Calculated properties

Formula  Symmetry  System  Method  Remark  Calculated band gap [eV]
chromous sulfide  P6_3/mmc, no. 194  -  r2SCAN meta-GGA  not the ground state  0.00
Zn4S2SeTe  P3m1, no. 156  under uniaxial strain of +1% in the [0001] direction  PBEsol+D3(BJ)  doubtful: the gap is so narrow that the bands may be crossed or inverted  0.13
Sb2InSn  P4/mmm, no. 123  (001) in-plane biaxial strain of -3%, no out-of-plane cell relaxation  HISS  -  0.00
Sc6Ru4FeCo  P4/mmm, no. 123  -  HSE06 hybrid DFT  -  0.00